First-principles data

[ωB97M-V/SMD//B3LYP-D4 with no outer waters] [Zn(NH₃)₆]²⁺(aq), singlet with an octahedral ligand arrangement: Wiberg bond order of the Zn–NH3 bond = 0.12